r2SCAN predicts that monoclinic Sr$_3$RuRh$_5$P$_6$ [C2] has a formation energy from the elements of -1.07 eV atom⁻¹.
r2SCAN+rVV10 gives trigonal Si$_2$ICl [P3m1] a formation energy from the elements of -0.49 eV atom⁻¹.
r2SCAN gives hexagonal Pr(OH)$_3$ (praseodymium(III) hydroxide) [P6$_3$/m] a formation energy from the elements of -2.06 eV atom⁻¹. Experimentally, it has a formation enthalpy of -1419 kJ/mol, or -2.101 eV/atom (298 K).
r2SCAN gives cubic LuHfRh$_2$ [Fm$\bar{3}$m] a formation energy from the elements of -0.93 eV atom⁻¹.
r2SCAN predicts that monoclinic CsCuTeO$_3$ [P2$_1$/m] has a formation energy from the elements of -1.19 eV atom⁻¹.
r2SCAN predicts that hexagonal MoAl$_5$ [P6$_3$22] has a formation energy from the elements of -0.27 eV atom⁻¹.
r2SCAN gives La2IrPtP2 [Imm2] (no spin) a formation energy from the elements of -1.44 eV atom⁻¹.
r2SCAN gives tetragonal TiTa$_4$C$_5$ [I4/m] a formation energy from the elements of -0.79 eV atom⁻¹.
r2SCAN predicts that tetragonal BaCa$_2$Si [I4/mcm] has a formation energy from the elements of -0.22 eV atom⁻¹.
r2SCAN+rVV10 gives tetragonal Ga$_2$TeSe$_4$ [I4/m] a formation energy from the elements of -0.51 eV atom⁻¹.
r2SCAN+rVV10 gives orthorhombic GeTeS [I2$_1$2$_1$2$_1$] a formation energy from the elements of -0.19 eV atom⁻¹.
rev-vdW-DF2 gives CsHI2 [I4/mcm] a formation energy from the elements of -0.79 eV atom⁻¹.